Task: estimate the r2SCAN meta-GGA result for X2-Y2SiO5 (C2/c).
Answer: second-order elastic constant C46 13.2 GPa

Task: estimate the r2SCAN+rVV10 result for nissonite (Cu2Mg2(PO4)2(OH)2·5H2O).
Answer: second-order elastic constant C46 -1.4 GPa

Q: What does r2SCAN+rVV10 give for CsBi2CuS4 (Cmc21)?
A: The second-order elastic constant C11 is 96.0 GPa, the second-order elastic constant C12 is 30.4 GPa, the second-order elastic constant C13 is 16.2 GPa, the second-order elastic constant C22 is 49.4 GPa, the second-order elastic constant C23 is 16.8 GPa and the second-order elastic constant C33 is 34.0 GPa.

Task: estimate the r2SCAN meta-GGA result for Mn4GaGe3 (R3).
Answer: second-order elastic constant C15 -0.9 GPa

Q: What does r2SCAN meta-GGA give for SrAl4Sb2O12 (I4/m)?
A: The second-order elastic constant C16 is -35.3 GPa.

Task: estimate the r2SCAN meta-GGA result for V3W6Mo2 (C2/m).
Answer: second-order elastic constant C46 -23.4 GPa

Q: What does r2SCAN meta-GGA give for CuTi2O2(PO4)2 (P21/c)?
A: The second-order elastic constant C46 is 8.3 GPa.

Q: What does r2SCAN meta-GGA give for Sc7Fe2Te2 (Imm2)?
A: The second-order elastic constant C44 is 41.3 GPa, the second-order elastic constant C55 is 47.0 GPa and the second-order elastic constant C66 is 52.3 GPa.

Task: estimate the r2SCAN+rVV10 result for C3H9ClN2O2 (P21).
Answer: second-order elastic constant C46 1.4 GPa

Q: What does r2SCAN meta-GGA give for LuPdSn (P-62m)?
A: The second-order elastic constant C11 is 167 GPa, the second-order elastic constant C12 is 61.8 GPa, the second-order elastic constant C13 is 105 GPa, the second-order elastic constant C33 is 102 GPa and the second-order elastic constant C44 is 64.9 GPa.

Q: What does r2SCAN meta-GGA give for Sr2Ag3Sn2 (C2/m)?
A: The second-order elastic constant C46 is 1.3 GPa.

Q: What does r2SCAN+U give for Fe4GeO8 (C2/m)?
A: The second-order elastic constant C11 is 205 GPa, the second-order elastic constant C12 is 121 GPa, the second-order elastic constant C13 is 119 GPa, the second-order elastic constant C22 is 317 GPa, the second-order elastic constant C23 is 128 GPa and the second-order elastic constant C33 is 277 GPa.

Q: What does r2SCAN meta-GGA give for Ba3Zn3Al (Cmcm)?
A: The second-order elastic constant C11 is 66.2 GPa, the second-order elastic constant C12 is 15.4 GPa, the second-order elastic constant C13 is 16.5 GPa, the second-order elastic constant C22 is 46.0 GPa, the second-order elastic constant C23 is 15.2 GPa and the second-order elastic constant C33 is 26.1 GPa.

Q: What does r2SCAN+rVV10 give for PHSF2 (P21/c)?
A: The second-order elastic constant C44 is 3.6 GPa, the second-order elastic constant C55 is 9.2 GPa, the second-order elastic constant C66 is 9.6 GPa, the second-order elastic constant C15 is -4.2 GPa, the second-order elastic constant C25 is -0.3 GPa and the second-order elastic constant C35 is 1.5 GPa.

Q: What does r2SCAN+rVV10 give for C6H16F2N2O6SU (P-1)?
A: The second-order elastic constant C44 is 7.3 GPa, the second-order elastic constant C55 is 10.5 GPa, the second-order elastic constant C66 is 13.4 GPa, the second-order elastic constant C14 is -3.5 GPa, the second-order elastic constant C15 is 2.2 GPa and the second-order elastic constant C16 is -1.6 GPa.

Task: estimate the r2SCAN meta-GGA result for Ni2Cu3Zn4 (C2/m).
Answer: second-order elastic constant C11 232 GPa, second-order elastic constant C12 139 GPa, second-order elastic constant C13 88.0 GPa, second-order elastic constant C22 200 GPa, second-order elastic constant C23 121 GPa and second-order elastic constant C33 243 GPa

Task: estimate the r2SCAN meta-GGA result for CuGaSeS (Cc).
Answer: second-order elastic constant C11 132 GPa, second-order elastic constant C12 35.5 GPa, second-order elastic constant C13 62.9 GPa, second-order elastic constant C22 132 GPa, second-order elastic constant C23 63.0 GPa and second-order elastic constant C33 107 GPa

Q: What does r2SCAN meta-GGA give for LaAu5Zn (I-4m2) (remark: elastically unstable)?
A: The second-order elastic constant C11 is 121 GPa, the second-order elastic constant C12 is 137 GPa, the second-order elastic constant C13 is 85.2 GPa, the second-order elastic constant C33 is 197 GPa, the second-order elastic constant C44 is 20.1 GPa and the second-order elastic constant C66 is 19.7 GPa.

Task: estimate the r2SCAN meta-GGA result for Ca4O3F2 (C2/m).
Answer: second-order elastic constant C11 147 GPa, second-order elastic constant C12 45.2 GPa, second-order elastic constant C13 56.6 GPa, second-order elastic constant C22 184 GPa, second-order elastic constant C23 41.8 GPa and second-order elastic constant C33 148 GPa

Q: What does r2SCAN+rVV10 give for C4H10N8O6Sr (P-1)?
A: The second-order elastic constant C45 is -11.1 GPa, the second-order elastic constant C46 is 4.1 GPa and the second-order elastic constant C56 is -0.6 GPa.

Task: estimate the r2SCAN meta-GGA result for AgScSnSe3 (Cmcm).
Answer: second-order elastic constant C11 74.6 GPa, second-order elastic constant C12 20.1 GPa, second-order elastic constant C13 29.3 GPa, second-order elastic constant C22 38.9 GPa, second-order elastic constant C23 30.7 GPa and second-order elastic constant C33 148 GPa

Q: What does r2SCAN+rVV10 give for Ba5In2P6 (Pbam)?
A: The second-order elastic constant C44 is 26.0 GPa, the second-order elastic constant C55 is 28.4 GPa and the second-order elastic constant C66 is 27.2 GPa.

Task: estimate the r2SCAN meta-GGA result for LaNbRu (P4/nmm).
Answer: second-order elastic constant C11 147 GPa, second-order elastic constant C12 93.1 GPa, second-order elastic constant C13 73.6 GPa, second-order elastic constant C33 100 GPa, second-order elastic constant C44 13.5 GPa and second-order elastic constant C66 43.0 GPa

Task: estimate the r2SCAN meta-GGA result for YCuSnSe3 (P21/m).
Answer: second-order elastic constant C11 69.6 GPa, second-order elastic constant C12 11.2 GPa, second-order elastic constant C13 24.7 GPa, second-order elastic constant C22 85.3 GPa, second-order elastic constant C23 27.1 GPa and second-order elastic constant C33 62.5 GPa

Task: estimate the r2SCAN+rVV10 result for La4AuPS2 (P2/m).
Answer: second-order elastic constant C11 113 GPa, second-order elastic constant C12 51.5 GPa, second-order elastic constant C13 64.1 GPa, second-order elastic constant C22 116 GPa, second-order elastic constant C23 62.3 GPa and second-order elastic constant C33 106 GPa

Q: What does r2SCAN+rVV10 give for C12H12N4O3 (P-1)?
A: The second-order elastic constant C44 is 12.1 GPa, the second-order elastic constant C55 is 9.9 GPa, the second-order elastic constant C66 is 8.2 GPa, the second-order elastic constant C14 is -4.3 GPa, the second-order elastic constant C15 is 3.9 GPa and the second-order elastic constant C16 is -2.7 GPa.

Task: estimate the r2SCAN meta-GGA result for Rb3VO3S (P21/m).
Answer: second-order elastic constant C11 31.4 GPa, second-order elastic constant C12 10.9 GPa, second-order elastic constant C13 18.8 GPa, second-order elastic constant C22 51.0 GPa, second-order elastic constant C23 19.9 GPa and second-order elastic constant C33 57.5 GPa

Task: estimate the r2SCAN+rVV10 result for SnBi2Sb (R-3m).
Answer: second-order elastic constant C11 87.8 GPa, second-order elastic constant C12 31.7 GPa, second-order elastic constant C13 48.9 GPa, second-order elastic constant C33 70.9 GPa, second-order elastic constant C44 44.7 GPa and second-order elastic constant C14 23.6 GPa

Q: What does r2SCAN meta-GGA give for Hf2AlGe (P21/m)?
A: The second-order elastic constant C46 is 30.4 GPa.

Task: estimate the r2SCAN meta-GGA result for Y2Au3Al4Sn (P-4m2).
Answer: second-order elastic constant C11 153 GPa, second-order elastic constant C12 60.9 GPa, second-order elastic constant C13 88.7 GPa, second-order elastic constant C33 140 GPa, second-order elastic constant C44 36.7 GPa and second-order elastic constant C66 43.6 GPa

Task: estimate the r2SCAN meta-GGA result for BaPd8As4 (I4/m).
Answer: second-order elastic constant C16 1.1 GPa

Q: What does r2SCAN meta-GGA give for TaNbC2 (R3m)?
A: The second-order elastic constant C11 is 583 GPa, the second-order elastic constant C12 is 157 GPa, the second-order elastic constant C13 is 171 GPa, the second-order elastic constant C33 is 675 GPa, the second-order elastic constant C44 is 206 GPa and the second-order elastic constant C14 is -13.4 GPa.